Calculated properties

## bare α-quartz SiO2(0001), closed by siloxane bridges, etch step (*O)4Si + HF(g) + HF(g) → (*O)3SiF + *OH + HF(g) (HF breaking the Si-O back bond, with a second HF as the proton's relay), simulation cell of 1.44 nm²
rev-vdW-DF2//r²SCAN+rVV10 results
remark: not checked against measurements; includes a rearrangement after desorption
desorption energy of the gas-phase product: -0.35 eV